DFT results

Compound	Space group	Theory	Calculated Kane parameter E$_p$ for the transition across the lowest direct bandgap [eV]
SrSbBr2F5	P-1	r²SCAN+rVV10	0.25